Au3Sb2 in R-3m, (11-20) facet, 7.9 Å film by DFT (PBEsol) -> electronic density of states near the Fermi level (within about 0.2 eV) 0.541 states/eV per atom
CsCoC4O4 in I-4 by hybrid DFT (HSE06) -> unit-cell parameter a 8.638 Å, c-axis length 5.476 Å
BiAuF6 in Immm by DFT (PBEsol) -> unit-cell parameter a 6.103 Å, b lattice parameter 6.101 Å, c-axis length 8.645 Å, crystal density 5.364 g/cm³, average nearest-neighbor distance ⟨dNN⟩ 2.134 Å, mean bond length at the Bi site for 6-fold coordination 2.190 Å
SbSeCl in P6_3mc, As-on-Se substitution, 1 in 18 by HSE06+D3(BJ) -> energy of substitution 1.47 eV
Ti3Cu2O in P4_132, (001) facet, 8.3 Å film by DFT (r2SCAN) -> specific surface energy 2.19 J m-2
L12 TaIr3 in Pm-3m, Rh-on-Ir substitution, 1 in 24 by hybrid DFT (HSE06) -> electronic density of states near the Fermi level (within about 0.4 eV) 0.225 states/eV per atom
Cs2Rb4Au6SbAs3 in Pm by r²SCAN0 -> absorption edge at α = 10 μm⁻¹ 3.016 eV, power reflection coefficient at 589 nm 25.05 %, n(589 nm) 3.004, extinction coefficient k at 589 nm 0.000, n(193 nm) 1.331, extinction coefficient k at 193 nm 1.605
rutile ruthenium dioxide, (100) facet, 11.2 Å film by DFT (LDA) (remark: doubtful: it includes the strain energy of another functional's geometry) -> specific surface energy 2.01 J m-2
Ag4Cu in Cmcm, (001) facet, 8.0 Å film by hybrid DFT (HSE06) -> calculated band gap 0.00 eV
MoCo3Si4 in R3 by DFT (PBEsol) -> electronic density of states near the Fermi level (within about 0.4 eV) 0.749 states/eV per atom
ZrAg2In in Fm-3m, (110) surface, 9.5 Å film by DFT (r2SCAN) -> average nearest-neighbor distance ⟨dNN⟩ 2.912 Å, film thickness (nucleus to nucleus) 7.831 Å, shortest interatomic contact 2.845 Å
Hf4BN2 in Cmcm, S-on-N substitution, 1 in 12 by DFT (LDA) (remark: doubtful: it includes the strain energy of another functional's geometry) -> energy of substitution 2.29 eV
Fe4Si3Ge in Im-3m by DFT (r2SCAN) (remark: doubtful) -> electronic density of states near the Fermi level (within about 0.4 eV) 0.487 states/eV per atom
Zn2Ta3NbN8 in R-3m by MACE-MPA-0 (machine-learned potential) -> average volume per atom 12.0 Å^3/atom
Pb3SnSSe3 in Amm2, neutral Sn monovacancy, 32-atom cell, from the pure elements by PET-OMat-S (machine-learned potential) -> energy of formation 1.21 eV
SrPt4ZnSb in P-1 by rev-vdW-DF2 -> electronic density of states near the Fermi level (within about 0.4 eV) 0.327 states/eV per atom
Ga3BiSb2Se6Te3 in P31m by rev-vdW-DF2 -> heat of formation -0.27 eV per atom
HfNb2P in Cmcm by PET-OMat-S (machine-learned potential) -> bulk elastic modulus 167 GPa
ZrPd5Ga in P4/mmm, neutral Pd monovacancy (12-fold site), 28-atom cell, from the pure elements by DFT (PBEsol) -> energy of formation 2.24 eV
wolframite-type scandium tantalate in P2/c, Se-on-Ta substitution, 1 in 4 by DFT (PBEsol) -> net spin magnetic moment per cell 1 μB, largest atomic spin magnetic moment 0.144 μB
diphosphorus trisulfide in Pmn2_1, ultrathin sheet, 3 layers by r²SCAN+D3(BJ) -> electron effective mass 1.25 m0
Zr4Ta2NbVGe4 in C2/m by PET-OMAD-S (machine-learned potential) -> heat of formation -0.72 eV per atom
Sc4GaC2Sb in P-6m2 by MACE-MPA-0 (machine-learned potential) -> lowest ω_opt(Γ) (< 0 if imaginary) 58.78 cm-1
Nb2Pt9Al in P4/mmm by DFT (r2SCAN) -> unit-cell parameter a 3.948 Å, c-axis length 11.86 Å
Zr2TiC3 in I4/mmm, neutral H interstitial, 30-atom cell by DFT (LDA) -> electronic density of states near the Fermi level (within about 0.4 eV) 0.184 states/eV per atom
TaW5Mo in Fmm2 by DFT (r2SCAN) -> heat of formation -0.04 eV per atom
UCoAs2 in P4/nmm by DFT (PBEsol) (remark: doubtful) -> electronic density of states near the Fermi level (within about 0.4 eV) 1.585 states/eV per atom, spin polarisation near the Fermi level 46.21 %
Nb2Pd9Zn in P4/mmm, neutral Zn-on-Nb antisite defect, 24-atom cell, from the pure elements by DFT (r2SCAN) -> energy of formation 0.12 eV
Y5InTe4 in I4/m by PET-OMAD-S (machine-learned potential) -> average volume per atom 28.2 Å^3/atom
A15 Mo3Ge, Co-on-Ge substitution, 12.5% Co by hybrid DFT (HSE06) -> electronic density of states near the Fermi level (within about 0.4 eV) 0.426 states/eV per atom
ScHf3Ir12 in P4/mmm, neutral Ir monovacancy (site 4 of 5), 32-atom cell by v2-sregTM -> electronic density of states near the Fermi level (within about 0.4 eV) 0.818 states/eV per atom
CuIrS2 in R-3m, (11-20) facet, 7.1 Å film by DFT (r2SCAN) -> electron affinity 4.84 eV